Crystal, Theory, Result
CH3 adsorbed on Co/Si-terminated CoSi(100), rev-vdW-DF2, closest C(ads)–Si(surf) contact 1.93 Å; closest C(ads)–Co(surf) contact 2.35 Å; closest H(ads)–Co(surf) contact 1.84 Å; longest C-H bond length in the adsorbate 1.15 Å
adsorbed CH2NCH on Si-terminated CoSi2(111), rev-vdW-DF2, closest C(ads)–Si(surf) contact 1.88 Å; closest N(ads)–Co(surf) contact 1.95 Å; C–H bond distance in the adsorbate 1.10 Å; longest C-N bond length in the adsorbate 1.44 Å
CHCC adsorbed on Ni/Si-terminated NiSi(111), rev-vdW-DF2, closest C(ads)–Si(surf) contact 1.85 Å; closest C(ads)–Ni(surf) contact 2.07 Å; maximum C-C bond length within the adsorbate 1.49 Å; C–H bond distance in the adsorbate 1.10 Å